First-principles data

compound, symmetry, case, functional, remark, energy of substitution [eV]
chalcopyrite CdSiAs2, I-42d, "Se substituting for Si, 1 in 10", SevenNet-0 (machine-learned potential), -, 0.87
M'-LuTaO4, -, "Nb_{Lu}, 1 in 4", PET-OMat-S+D3(BJ) (machine-learned potential), -, 5.56
β-WSi2, -, "Ir_{W}, 1 in 9", DFT (LDA), doubtful: it includes the strain energy of another functional's geometry, 1.66
Cu, -, "Sb_{Cu}, 1 in 27", DFT-PBEsol, doubtful, 0.66
orthorhombic In2Ga2As3Sb, "Fmm2, no. 42", "Ge_{Sb}, 1 in 4", DFT (LDA), doubtful: it includes the strain energy of another functional's geometry, 0.70
Tl2Au4S3, Pmmn, "Pb substituting for Au (site 2 of 2), 1 in 16", MACE-MPA-0 (machine-learned potential), -, 0.19
trigonal yttrium germanide Y2Ge, "P31m, no. 157", "Pb_{Ge} (site 2 of 2), 1 in 9", DFT (r2SCAN), -, 0.48
fct FePt, -, "Cu_{Fe}, 1 in 16", DFT-PBEsol, -, 0.21
cubic potassium hydride KH, "Fm-3m, no. 225", "Na_{K}, 1 in 16", DFT (r2SCAN), -, 0.26
rhombohedral SrNiCuZn intermetallic, "R3m, no. 160", "Cd_{Zn}, 1 in 8", vdW-DF2, doubtful: it includes the strain energy of another functional's geometry, 0.55
SiN2, Pa-3, "As substituting for Si, 1 in 8", hybrid DFT (HSE06), -, 6.38
tetragonal zirconium nickel silicide ZrNi2Si2, "I4/mmm, no. 139", "Ir_{Ni}, 1 in 10", DFT (LDA), doubtful: it includes the strain energy of another functional's geometry, 0.04